- P6222 NbGe2(10-10) on Fddd Sc2Te3(001): r2SCAN+rVV10 with HSE06 band edges (remark: this method failed a lab check: a barrier's change between two metals on one substrate) barrier height ΦBn 0.17 eV, barrier height ΦBp 0.15 eV
- CdS/Hg0.3125Mg0.6875S0.875Te0.125 interface (substrate: InP(001)): HSE06+SOC ΔEc (Hg0.3125Mg0.6875S0.875Te0.125 relative to CdS) 0.276 eV, ΔEv (CdS relative to Hg0.3125Mg0.6875S0.875Te0.125) -0.288 eV, theoretical Eg(CdS) 2.092 eV, theoretical Eg(Hg0.3125Mg0.6875S0.875Te0.125) 2.080 eV
- orthorhombic MoP2(010) grown on tetragonal Co2B(101): r2SCAN+rVV10 work per unit area to separate the interface into two free surfaces 3.03 J m-2, minimum atom–atom distance between film and substrate 2.02 Å, Φ(MoP2) − Φ(Co2B) 0.45 eV
- NiSi(101)/Si(111) interface with N substituted for Si, 1.95×10¹⁴ per cm²: r2SCAN (remark: another sort of site lies lower; an idealized interface; this method failed its lab check) E(Ni site, 2nd NiSi atomic layer) − E(main interface site) 0.02 eV, E_rel (Si site, NiSi interior, main interface site = 0) 3.96 eV, E_rel (Ni site, NiSi interior, main interface site = 0) 1.62 eV
- amorphous Hf0.7Nb0.3O1.56N0.39 on SiGe3: dielectric-dependent PBE0 (remark: a learned potential made the glass; this method failed its lab check) theoretical energy gap of the insulator 4.107 eV
- P-4m2 InGaAs2(001) [zincblende (100)] on I-42d AgGaS2(101): r2SCAN+rVV10 work per unit area to separate the interface into two free surfaces 0.78 J m-2, minimum atom–atom distance between film and substrate 2.54 Å, dipole potential step across the interface -0.48 eV
- Sr(111) on a Mo2C(101) substrate: r2SCAN+rVV10 interface distance d_int 2.15 Å
- tetragonal Ca4As2O(001) grown on tetragonal SrS2(001): r2SCAN+rVV10 work per unit area to separate the interface into two free surfaces 1.10 J m-2, minimum atom–atom distance between film and substrate 2.38 Å, dipole potential step across the interface -1.78 eV
- cubic LaZn(111) on top of cubic SiC2N4(111): r2SCAN+rVV10 with HSE06 band edges (remark: this method failed a lab check: a barrier's change between two metals on one substrate) barrier height ΦBn 1.59 eV, barrier height ΦBp 3.97 eV
- fcc Au(110) on top of rhombohedral CaGa2As2(11-20): r2SCAN+rVV10 with HSE06 band edges (remark: this method failed a lab check: a barrier's change between two metals on one substrate) barrier height ΦBn 0.77 eV, barrier height ΦBp -0.37 eV
- Fm-3m LiH(100) on P4/nmm NaMgAs(001): r2SCAN+rVV10 with HSE06 band edges ΔEv (LiH relative to NaMgAs) -1.56 eV, ΔEc (LiH relative to NaMgAs) 0.65 eV
- N-terminated diamond(110) contacted by Nb3Ga2: r2SCAN with HSE06 band edges (remark: this method failed its lab check) barrier height ΦBn 2.88 eV, barrier height ΦBp 2.42 eV
- cubic TaN(100) grown on tetragonal CdGeAs2(101): r2SCAN+rVV10 minimum atom–atom distance between film and substrate 2.55 Å, dipole potential step across the interface -1.41 eV
- ZnSe(110) contacted by Ho: r2SCAN interfacial energy σ -4.43 J m-2
- crystalline Mo3ZrN4 gate on a-ZrO2: r2SCAN (remark: a learned potential made the glass) metal work function after separation from the dielectric 3.223 eV, rigid work of separation 2.332 J m-2
- pyroxene-type BiGaO3(010) grown on rhombohedral AgScO2(0001): r2SCAN+rVV10 work per unit area to separate the interface into two free surfaces 1.50 J m-2, minimum atom–atom distance between film and substrate 2.15 Å, dipole potential step across the interface 0.35 eV